formula  space group  case  theory  mean linear thermal expansion from 300 K to 1600 K in dynamics under a universal potential [10⁻⁶/K]
CoGaSn  F-43m  temperature: 1600  PET-MAD, by classical dynamics  15.5
orthorhombic CaNbO3  -  temperature: 1600  PET-MAD, by classical dynamics  12.5
Sc4C3  I-43d  temperature: 1600  PET-MAD, by classical dynamics  11.5
Hf5Al2C3  R-3m  temperature: 1600  PET-MAD, by classical dynamics  9.4
HfZr5N5  C2/m  temperature: 1600  PET-MAD, by classical dynamics  8.2
Ba2SrB18  P4/mmm  temperature: 1600  PET-MAD, by classical dynamics  6.8
HfMoC2  R3m  temperature: 1600  PET-MAD, by classical dynamics  6.5
Sc3TaN4  Cmmm  temperature: 1600  PET-MAD, by classical dynamics  9.4
Ti4BN2  Cmcm  temperature: 1600  PET-MAD, by classical dynamics  9.6
Ta5Ga3  I4/mcm  temperature: 1600  PET-MAD, by classical dynamics  8.4